Calculated properties

Q: What does GGA-PBEsol give for Mo₄Re₂TaTi (R-3m)?
A: The elastic stiffness constant C33 is 434.9 GPa, the elastic stiffness constant C44 is 143.4 GPa, the Poisson's ratio (Hill) is 0.298, the polycrystalline longitudinal elastic wave velocity vl is 5.828 km/s, the isotropic aggregate VS is 3.125 km/s and the Debye temperature from elastic constants is 418.6 K.